CoNi2Ge6 (I4/mmm), +0.5% isotropic strain within the (001) plane | MACE-MPA-0 (machine-learned potential) | strain energy: 0.456 meV/atom | average in-plane stress (σxx + σyy)/2 (tensile > 0): 0.917 GPa
Pt3Zn3Sn2 (Pmm2), -2% isotropic strain within the (010) plane | GGA-PBEsol (remark: doubtful) | strain energy: 7.229 meV/atom
Ta4S3Se5 (Pm), +1% isotropic strain within the (001) plane | PBE+D3(BJ) | strain energy: 2.489 meV/atom | average in-plane stress (σxx + σyy)/2 (tensile > 0): 2.201 GPa
Fe3NiB2 (Fmm2), shear strain of +2.4% between the [100] and [010] directions | MACE-MPA-0 (machine-learned potential) | strain energy: 1.866 meV/atom | shear stress: 2.776 GPa
zinc-blende InAs (F-43m), under uniaxial strain of +1% in the [001] direction | GFN1-xTB (tight binding) | strain energy: 0.215 meV/atom | uniaxial normal stress (compression negative): 0.249 GPa
Ti2Sn2S7Se (P3m1), +1.6% uniaxial strain along [1-100] | PET-OMat-S+D3(BJ) (machine-learned potential) (remark: doubtful: the cells may differ in a second way, such as a distortion that only some of them made, so their differences needn't come from the stated change) | strain energy: 1.896 meV/atom | uniaxial normal stress (compression negative): 1.781 GPa
CoNi3Si8 (Pmmm), +1% isotropic strain within the (001) plane | PET-MAD-S 1.6 (machine-learned potential) | strain energy: 2.410 meV/atom | average in-plane stress (σxx + σyy)/2 (tensile > 0): 2.952 GPa
Li2NbBiO6 (R-3), (11-20) biaxial strain, ε∥ = -3%, ε⊥ = 0 | PET-MAD-S 1.6 (machine-learned potential) | strain energy: 23.21 meV/atom | average in-plane stress (σxx + σyy)/2 (tensile > 0): -11.89 GPa
Al2SeS (Pmn21), under uniaxial strain of +0.8% in the [100] direction | DFT-LDA (remark: doubtful: it relaxed to a cell whose proportions differ from the given one's by over 8%) | strain energy: 0.361 meV/atom | uniaxial normal stress (compression negative): 0.654 GPa
In3PAs2 (I-4m2), -1.5% isotropic strain within the (001) plane | GFN1-xTB (tight binding) | strain energy: 2.191 meV/atom | average in-plane stress (σxx + σyy)/2 (tensile > 0): -0.864 GPa
Sc2TiBiO6 (R3), (11-20) biaxial strain, ε∥ = +2.4%, ε⊥ = 0 | GGA-PBEsol (remark: doubtful) | strain energy: 12.83 meV/atom
1T-SnSe2, under uniaxial strain of +3% in the [1-100] direction | SevenNet-0+D3(BJ) (machine-learned potential) | strain energy: 4.049 meV/atom | uniaxial normal stress (compression negative): 1.742 GPa
Mg2Zn3O5 (Cm), -0.5% biaxial strain in the (001) plane | rigid-ion Morse (force field) | strain energy: 0.203 meV/atom | average in-plane stress (σxx + σyy)/2 (tensile > 0): -0.562 GPa
SnSb7 (R3m), uniaxial [11-20] strain of +1%, laterally clamped | SevenNet-0 (machine-learned potential) | strain energy: 0.587 meV/atom | uniaxial normal stress (compression negative): 0.587 GPa
MgHgSe2 (R3m), +1% isotropic strain within the (10-10) plane | DFT-LDA | strain energy: 1.084 meV/atom | average in-plane stress (σxx + σyy)/2 (tensile > 0): 0.664 GPa
HfZrSn2S8 (P3m1), +0.8% isotropic strain within the (0001) plane | PET-OMAD-S+D3(BJ) (machine-learned potential) | strain energy: 1.255 meV/atom | average in-plane stress (σxx + σyy)/2 (tensile > 0): 1.202 GPa
high quartz (SiO2), (11-20) biaxial strain, ε∥ = +1.6%, ε⊥ = 0 | GGA-PBE | strain energy: 6.363 meV/atom | average in-plane stress (σxx + σyy)/2 (tensile > 0): 4.765 GPa
Sb2STe2, 2D sheet, in-plane εxx = εyy = +2.4% | PET-OMAD-S (machine-learned potential) | strain energy: 4.487 meV/atom | average in-plane stress (tensile positive): 0.935 N/m
Ga2SiTe (P3m1), +2% isotropic strain within the (0001) plane | PBE+D4 | strain energy: 8.225 meV/atom | average in-plane stress (σxx + σyy)/2 (tensile > 0): 2.582 GPa
SnSiSe4 (C2), -3% isotropic strain within the (010) plane | GGA-PBE | strain energy: 4.448 meV/atom | average in-plane stress (σxx + σyy)/2 (tensile > 0): -0.727 GPa
SrCu2O2 (I41/amd), +2% biaxial strain in the (110) plane | PET-OMat-S (machine-learned potential) | strain energy: 4.678 meV/atom | average in-plane stress (σxx + σyy)/2 (tensile > 0): 2.467 GPa
AuPb4 (Ccce), shear strain of +1.5% between the [100] and [001] directions | GGA-PBEsol (remark: doubtful) | strain energy: 0.252 meV/atom
Na3Ag2Cl5 (C2/m), under uniaxial strain of +1.5% in the [001] direction | GGA-PBE | strain energy: 0.299 meV/atom | uniaxial normal stress (compression negative): 0.421 GPa
WMo (Cmmm), +1.6% isotropic strain within the (100) plane | GGA-PBEsol (remark: doubtful) | strain energy: 13.15 meV/atom